Simulation summary

w-AlN, calcium–boron complex (CaAl–BAl), charge 0, spin 1/2, about Cs symmetry, nucleus: Al with 4 N at 1.88 to 1.90 Å, 4.59 Å from the atom with the most spin, mean of 2 alike by PBEsol on HSE06 geometries (remark: the isotropic part lacks core polarization) => isotropic ²⁷Al hyperfine coupling a 2.84 MHz, axial ²⁷Al hyperfine coupling b (A∥ = a + 2b) 1.42 MHz
θ-Al₂O₃ (C2/m, monoclinic), hafnium–fluorine complex (HfAl–FO), charge -1, spin 1/2, on the O site with 3 Al at a mean 1.83 Å and the Al site with 6 O at a mean 1.93 Å, about C1 symmetry, nucleus: Al with 3 O at 1.80 to 1.89 Å, 2.8 Å from the atom with the most spin by DD-PBE0 on HSE06 geometries (remark: the isotropic part lacks core polarization) => isotropic ²⁷Al hyperfine coupling a 5.94 MHz, axial ²⁷Al hyperfine coupling b (A∥ = a + 2b) 12.0 MHz